Simulation summary

Al$_{2}$InNP$_{2}$ (Imm2)
functional: DFT (r2SCAN)
E$_{f}$: -0.7 eV atom⁻¹